At the DFT (r2SCAN) level, the 24 Zn atoms in amorphous InGaZnO4 generated with a cooling rate of 270 K/ps (defect-free, quenched sample 6) (remark: not checked against measurements; a learned potential made the glass) shows a mean initial-state Zn 1s binding-energy shift (of the 19 bonded to 4 O, relative to the mean of all) of -0.02 eV and a mean initial-state Zn 1s binding-energy shift (of the 4 bonded to 5 O, relative to the mean of all) of -0.08 eV.